Simulation summary

Calculations on MnTe [P63/mmc, hexagonal] (at p = 1 GPa) with r2SCAN meta-GGA yield a magnetic moment of 0.00 μB per atom.
Calculations on TiV2NbO8 [Cmmm, orthorhombic] with r2SCAN meta-GGA yield a magnetic moment of 0.25 μB per atom.
With r2SCAN meta-GGA, we obtain for Sr2TiMoO6 [I4/m, tetragonal] a magnetic moment of 0.19 μB per atom.
Calculations on FeCoB2 [P21/m] (+3% uniaxial strain along [001]) with revPBE yield a magnetic moment of 0.28 μB per atom.
With DFT-LDA, we obtain for Co4TiAl3 [Im-3m, cubic] a magnetic moment of 0.00 μB per atom.
With DFT-LDA, we obtain for Fe3NiO4 [Pmmm, orthorhombic] (-1% equibiaxial strain in (001)) (remark: doubtful) a magnetic moment of 1.70 μB per atom.
With GGA-PBEsol, we obtain for BaSrRu2O6 [Imm2] (at 5 GPa) a magnetic moment of 0.33 μB per atom.
Calculations on NbZrCrN3 [I4mm, tetragonal] with GGA-PBE yield a magnetic moment of 0.00 μB per atom.